DFT results

According to PBE0@PBE, MgCdHF3 (space group Cmcm) has a theoretical band gap of 6.6 eV. At the DFT (PBE) level, In3ScO6 (space group R3) shows a theoretical band gap of 2.0 eV.